| formula | system | theory | remark | total electron-impact ionization cross section at 70 eV [Å²] | total electron-impact ionization cross section at 100 eV [Å²] | total electron-impact ionization cross section at 200 eV [Å²] | total electron-impact ionization cross section at 500 eV [Å²] | total electron-impact ionization cross section at 1000 eV [Å²] |
|---|---|---|---|---|---|---|---|---|
| gaseous As(OMe) | name: methoxoarsenic | binary-encounter-Bethe (BEB) theory on G0W0 levels//ωB97X-D3(BJ) | not checked against measurements | 8.79 | 8.46 | 6.63 | 3.86 | 2.33 |
| gaseous MoHCl2 | name: dichlorohydridomolybdenum | binary-encounter-Bethe (BEB) theory on G0W0 levels//ωB97X-D3(BJ) | not checked against measurements | 12.7 | 12.2 | 9.46 | 5.46 | 3.28 |
| gaseous AuI | name: gold monoiodide | binary-encounter-Bethe (BEB) theory on G0W0 levels//ωB97X-D3(BJ) | not checked against measurements | 12.3 | 11.6 | 9.00 | 5.22 | 3.15 |
| gaseous YH3 | name: yttrium trihydride | binary-encounter-Bethe (BEB) theory on G0W0 levels//ωB97X-D3(BJ) | not checked against measurements | 7.00 | 6.43 | 4.74 | 2.65 | 1.57 |
| gaseous AlCl(OH) | name: chloro(hydroxo)aluminium | binary-encounter-Bethe (BEB) theory on G0W0 levels//ωB97X-D3(BJ) | not checked against measurements | 8.42 | 8.08 | 6.29 | 3.64 | 2.19 |
| gaseous SiCl2(AsH3) | name: (arsine)dichlorosilicon | binary-encounter-Bethe (BEB) theory on G0W0 levels//ωB97X-D3(BJ) | not checked against measurements | 16.2 | 15.1 | 11.2 | 6.20 | 3.67 |
| gaseous Si(allyl)Me3 | name: (allyl)trimethylsilane | binary-encounter-Bethe (BEB) theory on G0W0 levels//ωB97X-D3(BJ) | not checked against measurements | 21.4 | 20.5 | 15.9 | 9.13 | 5.48 |
| gaseous NbBr2 | name: niobium dibromide | binary-encounter-Bethe (BEB) theory on G0W0 levels//ωB97X-D3(BJ) | not checked against measurements | 14.2 | 13.2 | 9.93 | 5.60 | 3.34 |
| gaseous GaClBr | name: bromochlorogallium | binary-encounter-Bethe (BEB) theory on G0W0 levels//ωB97X-D3(BJ) | not checked against measurements | 10.7 | 10.1 | 7.92 | 4.75 | 2.95 |